HSE06 run on orthorhombic Hf2Ir5Pt in Pbam, No. 55, neutral vacant iridium site (Va_Ir) (site 1 of 3), vs. pure elements, 32 atoms/cell (remark: doubtful: it includes the strain energy of another functional's geometry) finished: formation energy E_f = 3.44 eV
r2SCAN run on monoclinic In4HgSeTe2 in P2/m, No. 10, neutral vacant selenium site (Va_Se), vs. pure elements, 32 atoms/cell finished: formation energy E_f = 1.56 eV
HSE06 run on tetragonal Sr2Au4ZnGe3 in P-4m2, No. 115, neutral vacant gold site (Va_Au) (site 3 of 3), vs. pure elements, 30 atoms/cell (remark: doubtful: it includes the strain energy of another functional's geometry) finished: formation energy E_f = 1.22 eV
PBEsol run on trigonal KRuTeO6 in P312, No. 149, neutral ruthenium interstitial (Ru_i), vs. pure elements, 27 atoms/cell (remark: not the ground state) finished: formation energy E_f = -0.76 eV
r2SCAN run on CaPd6Cu6 in C2/m, neutral Cu vacancy (site 1 of 2), 26-atom cell, from the pure elements finished: formation energy E_f = 1.28 eV
vdW-DF2 run on tetragonal Mg7Sc in I4/mmm, No. 139, neutral antisite scandium on the magnesium sublattice (Sc_Mg) (next to 10 Mg and 2 Sc), Mg-rich limit, 72-atom supercell (remark: doubtful: it includes the strain energy of another functional's geometry) finished: formation energy E_f = 0.47 eV
r²SCAN+D3(BJ) run on monoclinic Zr5P2Se4 in C2/m, No. 12, neutral vacant zirconium site (Va_Zr) (site 2 of 3), vs. pure elements, 33 atoms/cell finished: formation energy E_f = 2.45 eV
PBEsol run on monoclinic Sr2Au6AgZn in C2/m, No. 12, neutral vacant strontium site (Va_Sr), vs. pure elements, 30 atoms/cell finished: formation energy E_f = 3.48 eV
r²SCAN+SOC run on monoclinic Ta4NbMo2C7 in Cm, No. 8, neutral vacant carbon site (Va_C) (next to 1 Mo, 2 Nb and 3 Ta), vs. pure elements, 42 atoms/cell finished: formation energy E_f = 0.32 eV
vdW-DF2 run on tetragonal NpCuPO in P4/nmm, No. 129, neutral vacant neptunium site (Va_Np), vs. pure elements, 32 atoms/cell (remark: doubtful: it includes the strain energy of another functional's geometry) finished: formation energy E_f = 5.02 eV
LAK run on hexagonal Ti4GaC2S in P-6m2, No. 187, neutral vacant titanium site (Va_Ti) (site 1 of 2), vs. pure elements, 32 atoms/cell (remark: doubtful: it includes the strain energy of another functional's geometry) finished: formation energy E_f = 4.21 eV
r2SCAN run on tetragonal InBi3Te4 in I4/mmm, No. 139, neutral vacant indium site (Va_In), vs. pure elements, 40 atoms/cell finished: formation energy E_f = 0.16 eV
r²SCAN+rVV10 run on triclinic CrPSe4 in P-1, No. 2, neutral vacant selenium site (Va_Se) (site 2 of 4), vs. pure elements, 36 atoms/cell finished: formation energy E_f = 1.04 eV
r²SCAN+SOC run on monoclinic Mg3Pb5S7Se in Cm, No. 8, neutral vacant sulfur site (Va_S) (site 5 of 7), vs. pure elements, 48 atoms/cell (remark: doubtful: it includes the strain energy of another functional's geometry) finished: formation energy E_f = 3.35 eV
PBEsol run on RuNiAl12 in Amm2, neutral Ni interstitial, 28-atom cell, from the pure elements finished: formation energy E_f = -0.74 eV
r2SCAN run on monoclinic K2ScSbTe4 in P2/m, No. 10, neutral vacant antimony site (Va_Sb), vs. pure elements, 32 atoms/cell finished: formation energy E_f = 2.73 eV
MACE-MPA-0 (machine-learned potential) run on monoclinic Cd4HgSeTe4 in Cm, No. 8, neutral vacant cadmium site (Va_Cd) (next to 1 Se and 3 Te), vs. pure elements, 30 atoms/cell finished: formation energy E_f = 1.51 eV
LDA run on monoclinic Ge2Si9C in Cm, No. 8, neutral germanium interstitial (Ge_i), vs. pure elements, 36 atoms/cell (remark: doubtful: it includes the strain energy of another functional's geometry) finished: formation energy E_f = 3.09 eV
HSE06 run on tetragonal AgCuHgGeSe4 in I-4, No. 82, neutral vacant copper site (Va_Cu), vs. pure elements, 32 atoms/cell (remark: doubtful: it includes the strain energy of another functional's geometry) finished: formation energy E_f = 1.22 eV
SG4 run on orthorhombic Pb2CdSe2Te in Immm, No. 71, neutral antisite tellurium on the selenium sublattice (Te_Se), vs. pure elements, 30 atoms/cell (remark: doubtful: it includes the strain energy of another functional's geometry) finished: formation energy E_f = 0.25 eV
BEEF-vdW run on tetragonal ZrTiSi2Se2 in P4mm, No. 99, neutral antisite silicon on the selenium sublattice (Si_Se) (4-fold site), vs. pure elements, 24 atoms/cell finished: formation energy E_f = 1.94 eV
r²SCAN+SOC run on orthorhombic Ru3CuAl4 in Pmmm, No. 47, neutral antisite aluminum on the ruthenium sublattice (Al_Ru) (8-fold site), vs. pure elements, 32 atoms/cell (remark: doubtful: it includes the strain energy of another functional's geometry) finished: formation energy E_f = 1.31 eV
PET-OMat-S (machine-learned potential) run on monoclinic Sc4GaAl3N8 in Cm, No. 8, neutral hydrogen in an interstitial position (H_i), vs. pure elements, 32 atoms/cell finished: formation energy E_f = 1.01 eV
r2SCAN run on rhombohedral ordered InP0.375Sb0.625 in R3m, No. 160, neutral vacant phosphorus site (Va_P) (site 3 of 3), vs. pure elements, 48 atoms/cell (remark: doubtful) finished: formation energy E_f = 2.61 eV
HSE06 run on trigonal HfTa3Nb2N6 in P3m1, No. 156, neutral vacant niobium site (Va_Nb) (site 2 of 2), vs. pure elements, 48 atoms/cell (remark: doubtful: it includes the strain energy of another functional's geometry) finished: formation energy E_f = 2.95 eV
r2SCAN run on TaPd9Sb2 in P4/mmm, neutral Ta-on-Sb antisite, 24-atom cell, from the pure elements finished: formation energy E_f = 0.18 eV
optB86b-vdW run on Ga5AlAs3Sb3 in Pm, neutral Al-on-As antisite (site 2 of 3), 24-atom cell, from the pure elements (remark: doubtful: it includes the strain energy of another functional's geometry) finished: formation energy E_f = 1.58 eV
PBEsol run on tetragonal CsCuBr3 in I4/mmm, No. 139, neutral vacant bromine site (Va_Br) (site 1 of 2), vs. pure elements, 30 atoms/cell (remark: doubtful) finished: formation energy E_f = 1.29 eV
r2SCAN run on rhombohedral RuMn3S6 in R-3, No. 148, neutral hydrogen in an interstitial position (H_i), vs. pure elements, 30 atoms/cell (remark: not the ground state; doubtful) finished: formation energy E_f = 0.18 eV
SevenNet-l3i5 (machine-learned potential) run on tetragonal ordered W0.25Mo0.75 in P4/mmm, No. 123, neutral antisite tungsten on the molybdenum sublattice (W_Mo) (next to 8 Mo), Mo-rich limit, 32-atom supercell finished: formation energy E_f = 0.10 eV
SOGGA11 run on orthorhombic CaCuPtO4 in Imma, No. 74, neutral vacant platinum site (Va_Pt), vs. pure elements, 28 atoms/cell finished: formation energy E_f = 2.64 eV
HSE06 run on monoclinic ordered Ba0.5Ca0.5N2 in C2, No. 5, neutral calcium interstitial (Ca_i), vs. pure elements, 24 atoms/cell (remark: doubtful: it includes the strain energy of another functional's geometry) finished: formation energy E_f = 2.36 eV